First-principles data

IrSb (Fm-3m, No. 225)
functional: r2SCAN
average DOS within approximately ±0.2 eV of the Fermi level: 0.524 states/eV per atom
Fermi velocity averaged over the Fermi surface: 7.750 10⁵ m/s
E − E(P63/mmc): 404.1 meV atom⁻¹

Sn3Ge4Si3 (Imm2), +0.75% biaxial strain in the (001) plane
functional: PBEsol
average DOS within approximately ±0.2 eV of the Fermi level: 0.031 states/eV per atom
strain-induced change in total energy: 0.863 meV atom⁻¹
mean in-plane stress σ_∥ (positive = tensile): 0.793 GPa

AlNi (C2/m), -3% biaxial strain in the (001) plane
functional: r2SCAN
average DOS within approximately ±0.2 eV of the Fermi level: 0.353 states/eV per atom
strain-induced change in total energy: 23.64 meV atom⁻¹
mean in-plane stress σ_∥ (positive = tensile): -10.05 GPa

GaBiSe2Te (P3m1, No. 156)
functional: r2SCAN
average DOS within approximately ±0.2 eV of the Fermi level: 0.055 states/eV per atom